{"compound": "WTiC", "space_group": "Cmmm", "method": "PET-MAD-S 1.6 (machine-learned potential)", "enthalpy of formation [eV per atom]": -0.46}
{"compound": "RbLuS₂", "space_group": "R3̄m", "method": "r2SCAN meta-GGA", "remark": "doubtful: it includes the strain energy of another functional's geometry", "enthalpy of formation [eV per atom]": -2.11}